DFT results

Mn3CoNi12 (P4/mmm) by MEAM (force field) => G_Hill 76.34 GPa, polycrystalline Young's modulus (Hill) 200.7 GPa, elastic tensor component C11 247.1 GPa, elastic tensor component C12 146.8 GPa, elastic tensor component C13 147.0 GPa, elastic tensor component C33 246.8 GPa
CH4N2Se (Pmc21), external pressure of 3 GPa by HSE06+BSE => ground-state direct-exciton binding energy 0.653 eV, n at 589 nm including e–h interaction 2.171
PtCo2Ni9 (P4/mmm), external pressure of 4 GPa by LDA+SOC => mean density of states in a window of roughly ±0.4 eV centred on EF 1.476 states/eV per atom, largest single-site spin moment (m_max) 1.683 μB, magnitude of the largest atomic orbital magnetic moment 0.090 μB
V2Ir5Mn (Amm2), lattice parameters set to Ta2Ir5Mn values by PBEsol+DMFT => largest persistent d-electron local moment in the paramagnet 2.931 μB, instantaneous d-shell moment (maximum over sites) 3.296 μB
Cu5InF8 (R-3m) by DFT (LDA) => mean atomic volume 11.8 Å³ per atom
Ru3Sn4 (R-3m) by DFT-HSE06 => mean atomic volume 18.1 Å³ per atom
MgNi5 (Cmmm) by DFT-HSE06 (remark: doubtful: it includes the strain energy of another functional's geometry) => formation energy -0.08 eV atom⁻¹
YCo2P2 (I4/mmm) by DFT-PBEsol => computed bandgap energy 0.00 eV
CO (carbon monoxide) (Fm-3m) by rev-vdW-DF2 => mass density 2.984 g cm⁻³, ⟨dNN⟩ 1.983 angstrom, lattice parameter a 3.965 angstrom, minimum pair distance r_min around C sites 1.983 angstrom; vs expt.: CO (solid, P213): density = 1.05 g/cm³ (corrected to 0 K)
Li2GeI4 (I4/mmm) by BEEF-vdW => formation energy -0.80 eV atom⁻¹
AmAs (R-3m) by DFT-PBEsol (remark: not the ground state) => mean atomic volume 24.6 Å³ per atom
Pd4B (R-3m) by DFT-HSE06 => mean density of states in a window of roughly ±0.2 eV centred on EF 0.322 states/eV per atom
CuAg7 (Fm-3m), +1% biaxial strain in the (100) plane by MACE-MPA-0 (machine-learned potential) => energy difference ΔE with respect to the unstrained lattice 1.494 meV atom⁻¹, ⟨σ∥⟩ (tension positive) 1.371 GPa
MgCa (Pm-3m) by DFT-HSE06 => computed bandgap energy 0.00 eV
In2PbFeCl6 (R-3), -0.8% uniaxial strain along [11-20] by PBEsol+DMFT => largest persistent d-electron local moment in the paramagnet 3.834 μB, instantaneous d-shell moment (maximum over sites) 3.857 μB
TiNbSn2As2 (P4mm) by PET-OMAD-S (machine-learned potential) => elastic tensor component C11 145.4 GPa, elastic tensor component C12 146.8 GPa, elastic tensor component C13 59.55 GPa, elastic tensor component C33 207.3 GPa, elastic tensor component C44 34.64 GPa
BaRu2SiP (I4mm) by TASK => mean density of states in a window of roughly ±0.2 eV centred on EF 0.349 states/eV per atom
Al3VC2P2 (P-3m1) by DFT-PBEsol (remark: without LO-TO splitting) => highest-frequency Γ mode without LO–TO splitting 600 1/cm
Ca3GeO5 (P-43m), -1.5% biaxial strain in (001), no Poisson relaxation by DFT-PBEsol => energy difference ΔE with respect to the unstrained lattice 5.042 meV atom⁻¹, ⟨σ∥⟩ (tension positive) -3.522 GPa
RhCoNi2Al4 (Amm2) by DFT-r2SCAN => mean density of states in a window of roughly ±0.2 eV centred on EF 0.403 states/eV per atom, spin polarization P close to the Fermi level -0.47 %, largest single-site spin moment (m_max) 0.959 μB
CuSn2Te3 (Immm), +2.4% uniaxial strain along [100] by DFT (LDA) => mean density of states in a window of roughly ±0.2 eV centred on EF 0.425 states/eV per atom
Sc2MnAgC (P4/mmm), +2.25% shear deformation between [001] and [110] by MACE-MPA-0 (machine-learned potential) => energy difference ΔE with respect to the unstrained lattice 1.158 meV atom⁻¹, shear stress σs 1.042 GPa
Hg2Pt2Ga (P4/mbm) by DFT-r2SCAN => mass density 15.37 g cm⁻³, ⟨dNN⟩ 2.614 angstrom, lattice parameter a 6.596 angstrom, c-axis lattice parameter 4.276 angstrom, minimum pair distance r_min around Pt sites 2.507 angstrom
Sr2CuFeO3Se (P4/nmm) by HSE03 => magnetic moment 0.62 μ_B/atom
Fe5PtPdNi (Amm2), (001) biaxial strain, ε = +1% by OFR2 => magnetic moment 1.89 μ_B/atom
Hf4BP3 (Pm-3m) by vdW-DF3-opt1 => mean density of states in a window of roughly ±0.2 eV centred on EF 0.339 states/eV per atom, G_Hill 95.49 GPa, polycrystalline Young's modulus (Hill) 239.4 GPa, elastic tensor component C11 400.1 GPa, elastic tensor component C12 42.57 GPa, elastic tensor component C44 61.03 GPa
YSc3AlN5 (Imm2) by evGW0@PBEsol => computed direct band gap 1.641 eV, median optical transition energy 6.285 eV
TiClI3 (P63mc) by rev-vdW-DF2 (remark: doubtful: two programs disagree under rev-vdW-DF2) => mean atomic volume 41.3 Å³ per atom
TiV2Cr (Fm-3m) by DFT-PBEsol => mean density of states in a window of roughly ±0.2 eV centred on EF 1.663 states/eV per atom, average Fermi velocity 3.542 10⁵ m/s, G_Hill 32.95 GPa, polycrystalline Young's modulus (Hill) 93.38 GPa, elastic tensor component C11 275.9 GPa, elastic tensor component C12 142.8 GPa
Pd2AuTe6 (P-31m), (0001) biaxial strain, ε = -1.2% by vdW-DF (remark: doubtful) => mean density of states in a window of roughly ±0.2 eV centred on EF 0.525 states/eV per atom
WNi4Al (F-43m) by HSE03 (remark: doubtful) => mean atomic volume 11.9 Å³ per atom
In3AlP3As (Pmm2) by RS-DDH => computed bandgap energy 1.36 eV